Simulation summary

compound; space group; theory; wavelength (dip in reflectance) [nm]; reflectance (dip in reflectance) [%]
Cu6 La2 P3; P6̄2m; r2SCAN meta-GGA; 720; 41
C1 Sc1 Se1 Zr1; P6̄m2; r2SCAN meta-GGA; 610; 36
ordered Mg₀.₇₅Zn₀.₂₅Rh; R3̄m; r2SCAN meta-GGA; 500; 48
Au1 Ge2 La1 Mn1; I4̄m2; r2SCAN meta-GGA; 660; 45
Ca3 In3 Mg2; Immm; r2SCAN meta-GGA; 720; 60
Ga2 Rh1 Ru1; Fm3̄m; r2SCAN meta-GGA; 400; 36
Ir1 S6 Ti3; R3̄; r2SCAN meta-GGA; 490; 31
Pd1 Pt1 Sn1 Sr1; R3m; r2SCAN meta-GGA; 400; 29